Computed values

Compound, Case, Functional, Remark, Result
step in which adsorbed CH3CH and adsorbed O react to give adsorbed CH3C and adsorbed OH on Ir(100), -, harmonic transition-state theory on r2SCAN+rVV10//rev-vdW-DF2, the same calculation in rev-vdW-DF2 missed its lab check on barriers, "log10(k_rev/s⁻¹) at 300 °C, per site at unit coverages 1.3"
the reaction Cu(CH3CH(CH2)CH3)* + H* → Cu* + CH3CH(CH3)CH3* on Al/Cu-terminated η2-CuAl(001) (axes b < c < a), -, harmonic transition-state theory on optB88-vdW//rev-vdW-DF2, the same calculation in rev-vdW-DF2 missed its lab check on barriers, "log10(k_rev/s⁻¹) at 300 °C, per site at unit coverages 3.1"
the reaction IrCl(CO)* → IrCl* + CO* on Si-terminated IrSi(011) (axes b < a < c) precovered with 2.5 Cl per nm², 1.57 nm² cell, harmonic transition-state theory on r2SCAN+rVV10//rev-vdW-DF2, the same calculation in rev-vdW-DF2 missed its lab check on clean surfaces' barriers, "log10(k_rev/s⁻¹) at 300 °C, per site at unit coverages 8.1"
the reaction SiCl3OC(CH3)(CHC(CH3)(O))* → SiCl2OC(CH3)(CHC(CH3)(O))* + Cl* on Ni/Si-terminated NiSi(010) (axes b < a < c), -, harmonic transition-state theory on rev-vdW-DF2, this method missed its lab check on barriers, "log10(k_rev/s⁻¹) at 300 °C, per site at unit coverages -2.9; log10 of the reactive sticking probability at 300 °C 0.0"
the reaction SiClI3* → SiClI2* + I* on Co/Si-terminated CoSi2(110), -, harmonic transition-state theory on RPBE//rev-vdW-DF2, -, "log10(k_rev/s⁻¹) at 300 °C, per site at unit coverages 0.1; log10 of the reactive sticking probability at 300 °C -7.4"
the reaction HI* → H* + I* on Ni-terminated δ-Ni2Si(100) (axes b < a < c) precovered with 6.7 I per nm², 1.05 nm² cell, harmonic transition-state theory on RPBE//rev-vdW-DF2, "the barrier may be too high, as the path starts above the reactants' lowest state; the saddle is mainly another motion than the bond's breaking", "log10(k_rev/s⁻¹) at 300 °C, per site at unit coverages 6.3"
reaction of adsorbed N2H4 with adsorbed Br to produce adsorbed NH2NH and HBr on the Mo/N-terminated (001) surface of β-Mo2N, -, harmonic transition-state theory on optB88-vdW//rev-vdW-DF2, "the same calculation in rev-vdW-DF2 missed its lab check on barriers; no saddle, and the path may rise further", "log10(k_rev/s⁻¹) at 300 °C, per site at unit coverages 11.6"
dissociation of adsorbed Si3H8 into SiH3SiHSiH3* and H* on Si-terminated NbSi2(10-12) bearing 7.8 CH3 per nm², 1.53 nm² cell, harmonic transition-state theory on optB88-vdW//rev-vdW-DF2, "the same calculation in rev-vdW-DF2 missed its lab check on clean surfaces' barriers; the surface itself rearranges; the layer rearranges into a higher form than its reference, and a lower one may exist; an adsorbed state may be short-lived; the barrier may be too high, as the path starts above the reactants' lowest state; may include a further rebuilding of the surface", "log10(k_rev/s⁻¹) at 300 °C, per site at unit coverages 5.9"